First-principles data

compound; symmetry; case; method; ionization potential [eV]
rhodium bromide (RhBr3); C2/m; isolated sheet, 3-layer-thick film; DFT-r2SCAN; 6.3
InSbTe2(11-20) surface; R3m; thickness t = 4.3 Å; sX-LDA; 5.0
magnesium cadmium selenide (MgCd2Se3); P-3m1; (11-20) surface plane, thickness t = 7.9 Å; N12-SX; 5.4
beryllium zinc sulfide (BeZnS2); Pna2_1; (100) surface plane, thickness t = 15.5 Å; HISS; 7.3
GaAl2PSb2(100) surface; Imm2; thickness t = 6.3 Å; DFT-r2SCAN; 5.3
barium aluminum telluride (BaAl2Te4); P4/nbm; (100) surface plane, thickness t = 4.2 Å; BLYP+D3; 4.7
barite-type KBF4(010) surface; -; thickness t = 8.2 Å; DFT-HSE06; 10.4
Ba2SiO2S2(010) surface; P2_1/m; thickness t = 15.1 Å; DFT (LDA); 5.6